Calculated properties

HSE predicts that triclinic C30H26F8S2 (space group #2) has a calculated minimum direct energy gap of 3.16 eV and a calculated band gap with SOC of 2.81 eV.

r²SCAN predicts that cubic RuV7 (space group #229) has a cell volume per atom of 13.2 Å3/atom.

r²SCAN predicts that hexagonal CuCa2Ge3 (space group #191) has an average Bader volume of Ca of 14.5 Å3, an average Bader volume of Cu of 20.0 Å3 and an average Bader volume of Ge of 26.5 Å3.

r2SCAN+rVV10 gives triclinic C4H6N6O6 (space group #2) a ΔE(VB1–VB2) of 0.19 eV.

r2SCAN+U gives Rb2MnF6 (space group P63mc) a Js of 0.24 T.

r²SCAN predicts that the 197Au Mössbauer spectrum of ErAu2In (space group Fm-3m) has a quadrupolar splitting for Au of 0.00 mm/s.

r²SCAN predicts that V6PtGa (space group Pm-3) has an Im ε_inter at ħω = 3 eV of 18 and an Im ε_inter at ħω = 5 eV of 9.7.

r²SCAN gives orthorhombic GaNi2Ti2 (space group #71) a number of 3d electrons per titanium atom in filled states of 2.9, a band center ε_3d − EF of occupied Ti states of -1.94 eV, a number of 3d electrons per nickel atom in filled states of 8.8, a band center ε_3d − EF of occupied Ni states of -2.67 eV, a number of 4s electrons per gallium atom in filled states of 1.3 and a band center ε_4s − EF of occupied Ga states of -7.53 eV.

r2SCAN+rVV10 predicts that triclinic C5H10Cl2CuN4 (space group #2) has a single-crystal elastic constant C45 of 1.4 GPa, a single-crystal elastic constant C46 of -1.0 GPa and a single-crystal elastic constant C56 of 0.8 GPa.

r²SCAN gives Np-237 Moessbauer spectrometry of tetragonal NpAsP (space group #129) a neptunium isomer shift referenced to NpAl2 of 1 mm/s.

r²SCAN gives HfMnIrAl (space group I-4m2) a max. atomic-sphere spin moment ms of 3.75 μB.

r2SCAN+U gives Sr3Fe3TaSi2O14 (space group P321) an electric field gradient (EFG) Vzz at strontium nuclei of -2.32 ×10²¹ V/m², a quadrupole asymmetry parameter for strontium of 0.77, a Sr quadrupolar coupling constant CQ (absolute value) of 17.1 MHz, a highest ν_NQR(Sr) of 2.71 MHz, an electric field gradient (EFG) Vzz at iron nuclei of -6.12 ×10²¹ V/m² and a quadrupole asymmetry parameter for iron of 0.00.

HSE gives monoclinic MgBiS2Cl (space group #12) a calculated minimum direct energy gap of 3.30 eV, a calculated band gap with SOC of 2.53 eV and a calculated direct gap Eg,dir with spin-orbit coupling included of 2.66 eV.

r²SCAN gives orthorhombic MoW6V5 (space group #71) an electric field gradient (EFG) Vzz at molybdenum nuclei of -0.33 ×10²¹ V/m², a quadrupole asymmetry parameter for molybdenum of 0.35, a Mo quadrupolar coupling constant CQ (absolute value) of 0.176 MHz and a highest ν_NQR(Mo) of 0.052 MHz.

r²SCAN predicts that La5Co4 (space group C2/m) has a g(EF) of 0.75 per eV per atom.

r2SCAN+rVV10 gives tetragonal Cs2PoBr2Cl4 (space group #139) a Po–Cl nearest-neighbor distance of 2.61 angstrom, a Po–Br nearest-neighbor distance of 2.76 angstrom and a Cs–Cl nearest-neighbor distance of 3.75 angstrom.